First-principles data

(101) face of alpha-cristobalite (SiO2) bearing 4.9 silicon-bonded CH3 groups per square nanometer, surface C atom (bonded to 3 H, and to Xe of the adsorbate; 2.0 Å above the adsorbate-free surface's top heavy atom) beside reacted XeF2 (split into CH3FXe (with CH3 from the slab, with no bond to the surface) and F (on Si)), surface concentration Γ = 0.61 nm⁻² by HSE06 ΔSCF on r2SCAN+rVV10 geometries (remark: its lab check passed, but had no case like this; other products may be lower) => C 1s core-electron binding energy (CEBE) from the adsorbate-free substrate's vacuum level on a scale anchored to one measured line 290.54 eV